r2SCAN run on Sb2STe2 in P2_1/m finished: maximum zone-centre phonon frequency ω_max of the modelled cell = 271.9 cm^-1
r2SCAN run on TaSn3Se8, In-on-Sn substitution (site 1 of 2) in a sheet, 1-in-6 replacement finished: cell parameter a = 6.656 angstrom, b = 7.620 angstrom, out-of-plane distance between the outermost atoms = 3.164 angstrom, mean dopant–neighbour distance over the 6 closest atoms = 2.777 angstrom, ΔA_atom/A_atom = -0.290 %
PBEsol run on LiGeTaO5 in C2/c, Bi substituting for Ge, 1 in 4 finished: calculated widest DOS gap near the Fermi level EF = 2.401 eV, calculated energy separation between the highest filled and lowest empty states = 0.391 eV
PBEsol run on AgNiIn(100) surface in I4mm, 6.3 Å thin film finished: E_vac − EF = 4.34 eV
PBEsol run on Al5PAs4(100) surface in Imm2, 8.0 Å thin film finished: nearest-neighbor distance averaged over all atoms = 2.403 angstrom, distance between the top and bottom atomic planes of the slab = 6.531 angstrom, smallest interatomic separation = 2.332 angstrom
MACE-MPA-0 (machine-learned potential) run on Zn2HfSnO6 in R3 finished: E_f = -2.24 eV per atom
PET-OMat-S+D3(BJ) (machine-learned potential) run on Sb4SSeTe4 in Pm finished: lowest ω_opt(Γ) (< 0 if imaginary) = 43.02 cm^-1
PBEsol run on Zn4S3O in Pm-3m finished: atomic volume = 14.3 Å³ per atom
SCAN run on zeta′-Au5Sn, neutral Sn-on-Au antisite (next to 9 Au and 3 Sn), 24 atoms/cell (remark: doubtful) finished: electronic DOS in a window of about ±0.4 eV centered on the Fermi energy = 0.286 states/eV per atom
PBEsol run on beta-MoGe2(110) surface, 4.7 Å thin film (remark: doubtful: it includes the strain energy of another functional's geometry) finished: γ_surf = 1.86 J/m^2
PBE run on Sc5InN6 in Cmmm (remark: doubtful) finished: hole effective mass mh* harmonically averaged over directions = 0.340 m₀
PBE run on B20 PtGa(001) surface, 7.5 Å thin film finished: nearest-neighbor distance averaged over all atoms = 2.566 angstrom, distance between the top and bottom atomic planes of the slab = 5.710 angstrom, smallest interatomic separation = 2.531 angstrom
HSEsol run on 2H-SnS2 finished: calculated VBM–CBM gap = 2.02 eV [observed: band gap = 2.2 eV (CdI2 type, berndtite)]
PBEsol run on InGaNAs(11-20) surface in R3m, 3.6 Å thin film finished: electron affinity = 3.95 eV
PBE+D3(BJ) run on Bi2Sb2Se3STe2 in Pm finished: electron effective mass m* = 0.15 m₀
PBEsol run on antifluorite Mg2Sn in Fm-3m, (110) surface, 7.1 Å film finished: electronic DOS in a window of about ±0.2 eV centered on the Fermi energy = 0.249 states/eV per atom
r2SCAN run on Hf2Ti4C3N3 in Cm finished: cell parameter a = 16.05 angstrom, b = 3.115 angstrom, lattice constant c = 5.393 angstrom, β (conventional cell) = 109.6 °
PBEsol run on BeCd2 in C2/c finished: avg. distance from Be to its 12 NNs = 2.922 angstrom, avg. distance from Cd to its 12 NNs = 2.975 angstrom
PET-OMat-S (machine-learned potential) run on SrAgSF(100) surface in P4/nmm, 8.1 Å thin film finished: γ_surf = 0.64 J/m^2
PBEsol run on PtNiAl2 in Pmn2_1 finished: atomic volume = 13.6 Å³ per atom
PBE run on CdHgSSe in P3m1, (11-20) surface, 8.4 Å film finished: VBM depth below vacuum = 5.67 eV
PBEsol+D3 run on zinc-blende BP in F-43m, (110) surface, 16.0 Å film (remark: doubtful: it includes the strain energy of another functional's geometry) finished: γ_surf = 2.47 J/m^2
LDA run on W3MoSe8 in Pmm2, neutral missing W atom (site 3 of 3), 24 atoms/cell (remark: doubtful) finished: total spin moment per cell = 0.003 Bohr magnetons
PET-OMAD-S (machine-learned potential) run on Pb4SeS3 in Pm-3m finished: Voigt–Reuss–Hill shear modulus = 24.62 GPa, polycrystalline Young's modulus (Hill) = 63.99 GPa, ΔE_mix vs. Fm-3m PbSe and Fm-3m PbS = 8.498 meV/atom, Poisson's ratio (Voigt–Reuss–Hill average) = 0.300, aggregate compressional wave velocity VP = 3.304 km s⁻¹, transverse sound velocity vt of the polycrystalline aggregate = 1.767 km s⁻¹
HSE06 run on OsSbSe(010) surface in P2_1/c, 9.5 Å thin film (remark: doubtful: the k-mesh, or the interpolation on it, may be too coarse) finished: E_vac − EF = 4.76 eV
PBE run on tetragonal HfO2(100) surface, 5.3 Å thin film finished: VBM depth below vacuum = 4.74 eV
LAK run on alpha-PbF2(010) surface, 3.9 Å thin film finished: calculated Eg^dir = 5.018 eV [observed: bulk PbF2 (CaF2 type, Fm-3m): band gap = 5.0 eV (approximate)]
PBE run on Sn4SiGeN8 in Pm, Al-on-Sn substitution (site 3 of 4), 12.5% Al-doped finished: cell parameter a = 8.457 angstrom, b = 3.270 angstrom, lattice constant c = 8.545 angstrom, mean dopant–neighbour distance over the 4 closest atoms = 1.891 angstrom, lattice volume change on a per-atom basis = -2.405 %
PBE run on GaAlO3, film with its surfaces parallel to the (100) planes, approximately 12 Å thick, indexed in the unit cell of the ordered structure finished: electron affinity = 3.86 eV
SCAN run on WO3 in P4/nmm, neutral W vacancy, 32-atom cell finished: calculated widest DOS gap near the Fermi level EF = 0.663 eV, calculated energy separation between the highest filled and lowest empty states = 0.000 eV [observed: undoped WO3 (P21/c): band gap = 2.76 eV]
r2SCAN run on YAl4 in Imma finished: atomic volume = 18.9 Å³ per atom
r2SCAN run on CuTe(110) surface in Fm-3m, 9.5 Å thin film finished: E_vac − EF = 4.71 eV